{"compound": "Co(0001) on polar orthorhombic hafnia-structured ZrO₂(110)", "method": "r2SCAN+rVV10", "equilibrium interface separation d_eq [Å]": 1.86}
{"compound": "tetragonal LaOF(001)/cubic Ag(100)", "method": "r2SCAN+rVV10", "remark": "this method missed its lab check", "out-of-plane ε_∞ of the film": 3.15}